DFT results

Formula & Symmetry & Case & Functional & Nearest-neighbour distance d$_{NN}$ of Ga (neighbour: S), charge +1 [Å] & Ga off-site displacement, q = +1 [Å] & Nearest-neighbour distance d$_{NN}$ of Ga (neighbour: S), charge 0 [Å] & Ga off-site displacement, q = 0 [Å] \\
\hline
Ge$_{4}$Se$_{3}$S & P$\bar{1}$ & gallium on the germanium site, ordered alloy, Wyckoff position 2i with 1 S and 2 Se neighbors at an average distance of 2.53 Å & r2SCAN+rVV10 & 2.26 & 0.69 & 2.45 & 0.10 \\